{"compound": "clean Cu(111)", "system": "reaction RuO4 → RuO3* + O* at a full inhibitor layer of 1-octanethiol (bound by OctSH → C8H17S* + ½ H2; 6.1 per nm²), less one molecule per cell,, 1.48 nm² surface unit cell, gas-phase pressure of 10 Pa", "method": "transition-state theory on rev-vdW-DF2//r2SCAN+rVV10", "remark": "not checked against measurements; an unconfirmed saddle; its electronic state is in doubt; the product can fall back, so it assumes a further step that takes 1 s; with estimated vibrations", "log10 of the net rate per site in s⁻¹ at 150 °C, ignoring competing reactions": -7.5, "log10 of the net rate per site in s⁻¹ at 250 °C, ignoring competing reactions": -6.0, "log10 of the net rate per site in s⁻¹ at 350 °C, ignoring competing reactions": -4.9}